With rSCAN, we obtain for B1 cadmium(II) selenide (shear strain of +5.4% between the [110] and [001] directions) (remark: doubtful: the average over energy may be far from the value at the Fermi level itself, and can even change the other way) a mean density of states in a window of roughly ±0.2 eV centred on EF of 0.146 states/eV per atom.

With PBEsol, we obtain for YGa2 (I41/amd) a mean density of states in a window of roughly ±0.2 eV centred on EF of 0.475 states/eV per atom, a Voigt–Reuss–Hill shear modulus of 53.44 GPa, an isotropic Young's modulus in the Voigt–Reuss–Hill (VRH) scheme of 132.4 GPa, an elastic stiffness constant C11 of 128.2 GPa, an elastic stiffness constant C12 of 66.17 GPa and an elastic stiffness constant C13 of 45.78 GPa.